compound; system; theory; remark; result
substitutional fluorine impurity (F_O) in amorphous In-Ga-Zn-O of composition In:Ga:Zn = 4:2:3; oxygen position formerly bound to gallium (1.83 Å), zinc (2.03 Å) and indium (2.18 Å); HISS; "a learned potential made the glass; not checked against measurements; one site in one model"; "reaction energy ΔE for V_O (charge 0) + ½F2 → filled site (charge +1) with EF at the conduction band minimum (negative if favourable) -5.18 eV; reaction energy ΔE for V_O (charge +2) + ½F2 → filled site (charge +1) with EF at the conduction band minimum (negative if favourable) -5.79 eV"
substitutional fluorine impurity (F_O) in amorphous In-Ga-Zn-O of composition In:Ga:Zn = 2:1:1; at an O site with original Zn–O bonds of 1.99 and 2.02 Å and In–O bonds of 2.15 and 2.17 Å; DD-PBE0; "a learned potential made the glass; not checked against measurements; one site in one model"; "reaction energy ΔE for V_O (charge 0) + ½F2 → filled site (charge +1) with EF at the conduction band minimum (negative if favourable) -4.37 eV; reaction energy ΔE for V_O (charge +2) + ½F2 → filled site (charge +1) with EF at the conduction band minimum (negative if favourable) -5.70 eV"
substitutional chlorine impurity (Cl_O) in amorphous In-Ga-Zn-O of composition In:Ga:Zn = 10:1:1; fourfold O site in the pristine host, with Ga at 1.86 Å and In at 2.18, 2.24 and 2.28 Å; HISS; "a learned potential made the glass; not checked against measurements; one site in one model; includes a lasting rearrangement of the glass"; "reaction energy ΔE for V_O (charge 0) + ½Cl2 → filled site (charge +1) with EF at the conduction band minimum (negative if favourable) -2.09 eV; reaction energy ΔE for V_O (charge +2) + ½Cl2 → filled site (charge +1) with EF at the conduction band minimum (negative if favourable) -2.29 eV"
N on O's site in amorphous InGaZnO4; at an O site originally bonded to Ga at 2.02 Å, In at 2.11 Å, In at 2.16 Å, In at 2.29 Å; DFT-r2SCAN; "a learned potential made the glass; not checked against measurements, and a related check on crystals missed; one site in one model"; "reaction energy ΔE for V_O (charge 0) + ½N2 → filled site (charge -1) with EF at the conduction band minimum (negative if favourable) 0.35 eV; reaction energy ΔE for V_O (charge +2) + ½N2 → filled site (charge -1) with EF at the conduction band minimum (negative if favourable) 1.38 eV"
substitutional chlorine impurity (Cl_O) in amorphous In-Ga-Zn-O of composition In:Ga:Zn = 2:3:1; O site, defect-free cell: d(O–Ga) = 1.86 Å, d(O–Zn) = 2.05 Å, d(O–In) = 2.10, 2.30 Å; DFT-HSE06; "a learned potential made the glass; not checked against measurements; one site in one model"; "reaction energy ΔE for V_O (charge 0) + ½Cl2 → filled site (charge +1) with EF at the conduction band minimum (negative if favourable) -0.77 eV; reaction energy ΔE for V_O (charge +2) + ½Cl2 → filled site (charge +1) with EF at the conduction band minimum (negative if favourable) -0.10 eV"
substitutional chlorine impurity (Cl_O) in amorphous In-Ga-Zn-O of composition In:Ga:Zn = 1:3:2; first shell of the O site before the defect is introduced: Ga at 1.85 Å, In at 2.09 and 2.09 Å; HSE06 (relaxed in HSE06); "a learned potential made the glass; not checked against measurements; one site in one model"; "reaction energy ΔE for V_O (charge 0) + ½Cl2 → filled site (charge +1) with EF at the conduction band minimum (negative if favourable) -0.77 eV; reaction energy ΔE for V_O (charge +2) + ½Cl2 → filled site (charge +1) with EF at the conduction band minimum (negative if favourable) -1.02 eV"
substitutional fluorine impurity (F_O) in amorphous In-Ga-Zn-O of composition In:Ga:Zn = 5:1:6; site: O, original coordination: 4 Zn (1.91, 1.93, 1.94, 1.98 Å); DD-PBE0; "a learned potential made the glass; not checked against measurements; one site in one model"; "reaction energy ΔE for V_O (charge 0) + ½F2 → filled site (charge +1) with EF at the conduction band minimum (negative if favourable) -4.09 eV; reaction energy ΔE for V_O (charge +2) + ½F2 → filled site (charge +1) with EF at the conduction band minimum (negative if favourable) -4.94 eV"
N_O in amorphous Ga-Zn oxide (Ga:Zn = 1:2); fourfold O site in the pristine host, with Ga at 1.85 Å and Zn at 1.97, 2.02 and 2.12 Å; HSE06 (relaxed in HSE06); "a learned potential made the glass; not checked against measurements, and a related check on crystals missed; one site in one model"; "reaction energy ΔE for V_O (charge 0) + ½N2 → filled site (charge -1) with EF at the conduction band minimum (negative if favourable) 0.36 eV; reaction energy ΔE for V_O (charge +2) + ½N2 → filled site (charge -1) with EF at the conduction band minimum (negative if favourable) -0.29 eV"
substitutional nitrogen impurity (N_O) in amorphous In-Ga-Zn-O of composition In:Ga:Zn = 1:1:2; fourfold O site in the pristine host, with Ga at 1.83 Å and Zn at 1.95, 1.97 and 2.05 Å; DFT-HSE06; "a learned potential made the glass; not checked against measurements, and a related check on crystals missed; one site in one model"; "reaction energy ΔE for V_O (charge 0) + ½N2 → filled site (charge -1) with EF at the conduction band minimum (negative if favourable) -0.03 eV; reaction energy ΔE for V_O (charge +2) + ½N2 → filled site (charge -1) with EF at the conduction band minimum (negative if favourable) -0.84 eV"
N_O in amorphous Ga-Zn oxide (Ga:Zn = 1:1); at an O site with original Ga–O bonds of 1.92 and 1.96 Å and Zn–O bonds of 2.00 and 2.21 Å; DFT-HSE06; "a learned potential made the glass; not checked against measurements, and a related check on crystals missed; one site in one model"; "reaction energy ΔE for V_O (charge 0) + ½N2 → filled site (charge -1) with EF at the conduction band minimum (negative if favourable) -1.21 eV; reaction energy ΔE for V_O (charge +2) + ½N2 → filled site (charge -1) with EF at the conduction band minimum (negative if favourable) -2.08 eV"
F on O's site in amorphous In-Ga-Zn oxide (In:Ga:Zn = 2:1:2); at an O site originally bonded to Ga at 1.78 Å, Ga at 1.91 Å, In at 2.15 Å; DFT-r2SCAN; "a learned potential made the glass; not checked against measurements; one site in one model"; "reaction energy ΔE for V_O (charge 0) + ½F2 → filled site (charge +1) with EF at the conduction band minimum (negative if favourable) -4.83 eV; reaction energy ΔE for V_O (charge +2) + ½F2 → filled site (charge +1) with EF at the conduction band minimum (negative if favourable) -3.98 eV"
N on O's site in amorphous In-Ga-Zn oxide (In:Ga:Zn = 3:2:1); at an O site originally bonded to Ga at 1.85 Å, Ga at 1.97 Å, In at 2.25 Å, In at 2.63 Å; HISS; "a learned potential made the glass; not checked against measurements, and a related check on crystals missed; one site in one model; includes a lasting rearrangement of the glass"; "reaction energy ΔE for V_O (charge 0) + ½N2 → filled site (charge -1) with EF at the conduction band minimum (negative if favourable) -0.89 eV; reaction energy ΔE for V_O (charge +2) + ½N2 → filled site (charge -1) with EF at the conduction band minimum (negative if favourable) -1.20 eV"
N_O in amorphous In-Zn oxide (In:Zn = 1:3); site: O, original coordination: 4 Zn (1.96, 1.96, 2.00, 2.05 Å); DD-PBE0; "a learned potential made the glass; not checked against measurements, and a related check on crystals missed; one site in one model"; "reaction energy ΔE for V_O (charge 0) + ½N2 → filled site (charge -1) with EF at the conduction band minimum (negative if favourable) -0.30 eV; reaction energy ΔE for V_O (charge +2) + ½N2 → filled site (charge -1) with EF at the conduction band minimum (negative if favourable) -0.93 eV"
substitutional nitrogen impurity (N_O) in amorphous In-Ga-Zn-O of composition In:Ga:Zn = 1:4:1; site-averaged value; DFT-HSE06; "a learned potential made the glass; not checked against measurements, and a related check on crystals missed"; "reaction energy ΔE for V_O (charge 0) + ½N2 → filled site (charge -1) with EF at the conduction band minimum (negative if favourable) -0.19 eV; reaction energy ΔE for V_O (charge +2) + ½N2 → filled site (charge -1) with EF at the conduction band minimum (negative if favourable) -0.77 eV"
Cl_O in amorphous Ga-Zn oxide (Ga:Zn = 5:1); at an O site with original Ga–O bonds of 1.90 and 1.92 Å and Zn–O bonds of 2.01 and 2.12 Å; HISS; "a learned potential made the glass; not checked against measurements; one site in one model"; "reaction energy ΔE for V_O (charge 0) + ½Cl2 → filled site (charge +1) with EF at the conduction band minimum (negative if favourable) -0.23 eV; reaction energy ΔE for V_O (charge +2) + ½Cl2 → filled site (charge +1) with EF at the conduction band minimum (negative if favourable) -2.81 eV"
Cl_O in amorphous In-Zn oxide (In:Zn = 1:5); at an O site with original Zn–O bonds of 2.00 and 2.11 Å and In–O bonds of 2.15 and 2.21 Å; DFT-HSE06; "a learned potential made the glass; not checked against measurements; one site in one model"; "reaction energy ΔE for V_O (charge 0) + ½Cl2 → filled site (charge +1) with EF at the conduction band minimum (negative if favourable) -1.99 eV; reaction energy ΔE for V_O (charge +2) + ½Cl2 → filled site (charge +1) with EF at the conduction band minimum (negative if favourable) -1.59 eV"
F on O's site in amorphous In-Zn oxide (In:Zn = 1:2); at an O site originally bonded to Zn at 1.88 Å, In at 2.03 Å, In at 2.05 Å; HSE06 (relaxed in HSE06); "a learned potential made the glass; not checked against measurements; one site in one model"; "reaction energy ΔE for V_O (charge 0) + ½F2 → filled site (charge +1) with EF at the conduction band minimum (negative if favourable) -3.65 eV; reaction energy ΔE for V_O (charge +2) + ½F2 → filled site (charge +1) with EF at the conduction band minimum (negative if favourable) -4.79 eV"
substitutional nitrogen impurity (N_O) in amorphous In-Ga-Zn-O of composition In:Ga:Zn = 4:1:1; site: O, original coordination: 4 In (2.05, 2.18, 2.26, 2.46 Å); DFT-HSE06; "a learned potential made the glass; not checked against measurements, and a related check on crystals missed; one site in one model"; "reaction energy ΔE for V_O (charge 0) + ½N2 → filled site (charge -1) with EF at the conduction band minimum (negative if favourable) 1.19 eV; reaction energy ΔE for V_O (charge +2) + ½N2 → filled site (charge -1) with EF at the conduction band minimum (negative if favourable) 2.20 eV"
F_O in amorphous In-Zn oxide (In:Zn = 1:1); site-averaged value; HISS; "a learned potential made the glass; not checked against measurements"; reaction energy ΔE for V_O (charge +2) + ½F2 → filled site (charge +1) with EF at the conduction band minimum (negative if favourable) -4.98 eV
N_O in amorphous Ga-Zn oxide (Ga:Zn = 1:5); fourfold O site in the pristine host, with Ga at 1.87 Å and Zn at 2.02, 2.03 and 2.12 Å; DFT-r2SCAN; "a learned potential made the glass; not checked against measurements, and a related check on crystals missed; one site in one model"; "reaction energy ΔE for V_O (charge 0) + ½N2 → filled site (charge -1) with EF at the conduction band minimum (negative if favourable) -0.12 eV; reaction energy ΔE for V_O (charge +2) + ½N2 → filled site (charge -1) with EF at the conduction band minimum (negative if favourable) 0.25 eV"
substitutional nitrogen impurity (N_O) in amorphous In-Ga-Zn-O of composition In:Ga:Zn = 3:1:1; site: O, original coordination: 4 In (2.10, 2.18, 2.23, 2.40 Å); DFT-r2SCAN; "a learned potential made the glass; not checked against measurements, and a related check on crystals missed; one site in one model"; "reaction energy ΔE for V_O (charge 0) + ½N2 → filled site (charge -1) with EF at the conduction band minimum (negative if favourable) 0.16 eV; reaction energy ΔE for V_O (charge +2) + ½N2 → filled site (charge -1) with EF at the conduction band minimum (negative if favourable) 1.03 eV"
N_O in amorphous In-Zn oxide (In:Zn = 2:1); In–O bond distances of 2.04, 2.05 and 2.11 Å at this oxygen site before the defect is introduced; DD-PBE0; "a learned potential made the glass; not checked against measurements, and a related check on crystals missed; one site in one model"; "reaction energy ΔE for V_O (charge 0) + ½N2 → filled site (charge -1) with EF at the conduction band minimum (negative if favourable) 1.27 eV; reaction energy ΔE for V_O (charge +2) + ½N2 → filled site (charge -1) with EF at the conduction band minimum (negative if favourable) 0.88 eV"
Cl on O's site in amorphous In-Zn oxide (In:Zn = 5:1); at an O site originally bonded to Zn at 1.93 Å, In at 2.10 Å, In at 2.14 Å; DFT-r2SCAN; "a learned potential made the glass; not checked against measurements; one site in one model"; "reaction energy ΔE for V_O (charge 0) + ½Cl2 → filled site (charge +1) with EF at the conduction band minimum (negative if favourable) -3.28 eV; reaction energy ΔE for V_O (charge +2) + ½Cl2 → filled site (charge +1) with EF at the conduction band minimum (negative if favourable) -1.53 eV"
fluorine incorporated in place of oxygen in the amorphous Ga2O3 network; Ga–O bond distances of 1.85, 1.85 and 1.96 Å at this oxygen site before the defect is introduced; DFT-HSE06; "a learned potential made the glass; not checked against measurements; one site in one model"; "reaction energy ΔE for V_O (charge 0) + ½F2 → filled site (charge +1) with EF at the conduction band minimum (negative if favourable) -3.99 eV; reaction energy ΔE for V_O (charge +2) + ½F2 → filled site (charge +1) with EF at the conduction band minimum (negative if favourable) -5.32 eV"